According to CCSD(T)//ωB97X-D3(BJ), gaseous AcOtBu (name: tert-butyl acetate) (remark: not checked against measurements; the ion is at best metastable) has an EA (adiabatic, anion made up of loosely associated fragments) of -0.21 eV and an anion vertical detachment energy (anion consists of loosely bound fragments) of 3.08 eV. According to harmonic transition-state theory on r2SCAN+rVV10//rev-vdW-DF2, the reaction Zr(N(CH3)2)3(Cp)* → Zr(CH3NCH2)(N(CH3)2)2(Cp)* + H* on Si-terminated ZrSi2(021) (axes c < a < b) (remark: the same calculation in rev-vdW-DF2 missed its lab check on barriers; no saddle was found on the path) has a log10 of the forward rate constant in s⁻¹ at 200 °C of 5.4, a log10 of the forward rate constant in s⁻¹ at 300 °C of 6.9, a log10 of the forward rate constant in s⁻¹ at 400 °C of 8.0, a log10 kb (s⁻¹ per site, unit coverages) at 300 °C of -2.2 and a log10 of the reactive sticking coefficient at 300 °C of -1.2. At the rev-vdW-DF2//r2SCAN+rVV10 level, the etch step *NH2 + *NH → *N + NH3(g) (NH3 forming from NH2 and a neighbouring NH; once the site has reacted with 3 HF) on (100)-oriented ZrN with a clean surface (1.36 nm² surface cell) (remark: not checked against measurements; its electronic state is in doubt; other bonds change too; the initial surface may have a lower form) shows a reaction energy to the separated products, at the best site found of 0.69 eV. At the r2SCAN+rVV10 level, rearranged bare C54-TiSi₂(001) carrying 0.6 adsorbed O per nm² (1.57 nm² surface cell) (remark: a rebuilt layer, which a real surface needn't reach; from a provisional projection) shows a mean ICOHP of the intact back bonds to Si, Ti before the modification (surface Si bonded to 1 O of the added atoms) of -3.00 eV and a mean ICOHP of the intact back bonds to Si, Ti after the modification (surface Si bonded to 1 O of the added atoms) of -2.97 eV. According to LAK on r2SCAN geometries, a Ga atom (bonded to 4 O at 1.81 to 1.87 Å) (the 4th highest in coupling of 4 such) in amorphous Ga-Zn oxide (Ga:Zn = 2:1) (defect-free, quenched sample 6) (remark: such values missed their lab check; a learned potential made the glass) has a C_Q (e²qQ/h) of ⁷¹Ga of -14.8 MHz. According to r2SCAN ΔSCF on HSE06 geometries, an O atom (bonded to 1 H at 0.99 Å and 2 Al at 1.86 to 1.87 Å; bonded to the added H; 1.3 Å into the amorphous Al2O3 from the interface at the N face (000-1) of GaN) at interstitial H (charge +1; 2.1 Å into the amorphous Al2O3 from the interface at the N face (000-1) of GaN) in a stack of Al₂O₃/GaN(0001) (remark: atoms' shifts narrowly missed their lab check; one small model of the interface; the glass has partly ordered; includes a wider rearrangement of the stack) has an O 1s XPS peak shift toward higher binding energy from the average position inside the amorphous Al₂O₃ before the defect is introduced of 1.98 eV. At the r2SCAN meta-GGA level, vacancy-mediated migration of zinc in MoC (molybdenum monocarbide) (P6̄m2) (C-substitutional, in a pair with V_C, rich limits at Δμi = 0 or zero vacancy formation energy, whichever is reached first, without other compounds) (remark: this method missed its lab check; diffusion in real samples may be far faster) shows an activation energy of diffusion with equilibrium vacancies, Mo-rich of 3.48 eV and an activation energy of diffusion with equilibrium vacancies, C-rich of 3.91 eV. At the r2SCAN+rVV10 level, polar orthorhombic Hf₀.₅Zr₀.₅O₂ (space group 29) with a cation-site Ti fraction of 12.5% (uniform switching with polar-spacer interchange, (111) film, ε_biax = +2%, one quasirandom Hf₁₄Zr₁₄Ti₄O₆₄ cell) shows a volume per cation at the transition state of 34.95 Å^3 and a calculated energy gap (at the transition state) of 3.72 eV. At the RPBE ΔSCF on r2SCAN+rVV10 geometries level, an F atom (bonded to P; one of 3 alike) of intact adsorbed PF3 on clean Cu(111) (at a coverage of 1.14/nm²) (remark: not checked against measurements) shows a ΔBE(F 1s) vs. F bonded to P in PF₃(g) (adsorbate-free surface work function Φ added) of -2.27 eV. According to r2SCAN meta-GGA, an O atom (bonded to 2 In and 1 Ga; 3.29 Å from the defect) at interstitial H (charge +1; as a hydroxyl; nearest metals Ga at 2.3 Å, In at 2.4 Å, Ga at 2.5 Å, In at 2.7 Å and Ga at 2.8 Å) in a-InGaO (In:Ga = 1:5) (remark: not checked against measurements; a learned potential made the glass; without the cell's charged background, about 0.2 eV higher per unit of positive charge; with the core hole its sign may differ) has an initial-state O 1s core-level shift (CLS) from the mean O binding energy in the defect-free film of -0.38 eV and an initial-state oxygen 1s core-electron binding energy minus that of the same atom without the defect of 0.27 eV. At the HSE06 on r2SCAN+rVV10 geometries level, AlN:Mg,Zr (16.7 and 16.7 cat%, respectively), layered hexagonal structure with the layers fixed flat (wz (0001) in-plane lattice, ε∥ = +3%, 1 SQS, Al₃₂Mg₈Zr₈N₄₈) (remark: not checked against measurements) shows a valence-band edge referenced to that of the wurtzite film, with anion-site alignment of 0.57 eV and a conduction band offset (this phase's CBM minus the wurtzite film's, aligned on the anions) of -0.51 eV. According to CCSD(T)//ωB97X-D3(BJ), the gas-phase electron-impact dissociative ionization TaCl₅(AsH₃) + e⁻ → Cl⁺ + TaCl₄(AsH₃) + 2e⁻ (remark: not checked against measurements) has a thermochemical onset at 0 K of 16.55 eV. At the DD-PBE0 on HSE06 geometries level, O on C's site next to S on C's site in 4H-SiC (P63mc) (4H polytype, charge +1, spin 1/2, on the hexagonal site of C and the hexagonal site of C, about C1 symmetry, nucleus: C with 4 Si at 1.88 to 1.89 Å, 4.73 Å from the atom with the most spin) (remark: probably depends on the cell's size; sensitive to the k-mesh) shows a Voronoi spin population of the atom of 0.011 electrons. According to r2SCAN meta-GGA, a Ga atom (neighbours O at 1.81, 1.83, 1.85 and 1.88 Å; nearest metal Ga at 3.15 Å; 4.76 Å from the defect) at an O vacancy holding one H (charge 0; as H on metal; the missing O was bonded to 2 Ga and 1 Zn; nearest metals Zn at 1.6 Å, Ga at 1.9 Å, Ga at 2.7 Å, Zn at 2.8 Å and Zn at 3.6 Å) in low-density amorphous InGaZnO₄ (5.24 g/cm³) (remark: a learned potential made the glass; this form is never the stable one in HSE06) has a s-channel spin population in the atom's projector augmented-wave sphere of 0.003 electrons, a p-orbital spin population in the atom's PAW sphere of 0.003 electrons and a d spin density integrated over the atom's PAW sphere of 0.002 electrons. At the r2SCAN meta-GGA level, vacancy-mediated migration of beryllium in NbSi₂ (niobium disilicide) (P6₂22) (Si-substitutional, in a pair with V_Si, rich limits at Δμi = 0 or zero vacancy formation energy, whichever is reached first, without other compounds) (remark: this method missed its lab check; diffusion in real samples may be far faster) shows an activation energy of diffusion with equilibrium vacancies, Nb-rich of 2.58 eV and an activation energy of diffusion with equilibrium vacancies, Si-rich of 3.38 eV. At the r2SCAN on r2SCAN+rVV10 geometries level, a surface O atom (bonded to 2 Hf, and to Si of the adsorbate; level with the adsorbate-free surface's top heavy atom) beside intact adsorbed trisilylamine on HfO₂(1̄11) (monoclinic, clean surface) (at a coverage of 0.76/nm²) (remark: at best metastable, as a reacted form is lower) shows a Q_Bader of O (ground state) of -1.47 e and a Bader charge of O with the core hole (hole charge included) of -0.88 e.